CH2OH adsorbed on Ru(0001) precovered with 1.9 chd per nm², 1.59 nm² cell, chd: 1,3-cyclohexadiene | rev-vdW-DF2 (remark: this method missed its lab check on clean surfaces; the clean surface's cell may differ in width) | shift in adsorption energy vs. the clean surface (positive if weaker) 0.17 eV
MoBr4 on O-precovered Mo(110) (10.7 O/nm²), periodic surface cell of 1.12 square nanometres | optB88-vdW//rev-vdW-DF2 (remark: the same calculation in rev-vdW-DF2 missed its lab check on clean surfaces; a bond is so stretched that an adsorbate may be little more than its pieces; the layer rearranges into a higher form than its reference, and a lower one may exist; it may split as it lands; an adsorbed state may be short-lived; the layer has a lower arrangement that the search missed) | shift in adsorption energy vs. the clean surface (positive if weaker) 3.31 eV
(CH3)3CNH2 adsorbate on Rh(111) predosed with 1.3 hfac per square nanometre, 1.57 nm² cell, hfac: hexafluoroacetylacetonate | r²SCAN+rVV10//rev-vdW-DF2 (remark: the same calculation in rev-vdW-DF2 missed its lab check on clean surfaces; the slab's lower magnetic state isn't used; the clean surface's cell may differ in width) | shift in adsorption energy vs. the clean surface (positive if weaker) -0.45 eV
IrCp(CO)2 adsorbed on Ir(111) precovered with 7.4 O per nm², 1.61 nm² cell | RPBE//rev-vdW-DF2 (remark: the same calculation in rev-vdW-DF2 missed its lab check on clean surfaces; an adsorbate's ring lies on the surface, and has nearly left its metal; it binds differently on the clean surface) | shift in adsorption energy vs. the clean surface (positive if weaker) 1.10 eV